Calculated properties

With GW (G0W0@PBE), we obtain for the strontium magnesium germanide SrMgGe (space group F-43m) a calculated band gap Eg of 1.2 eV.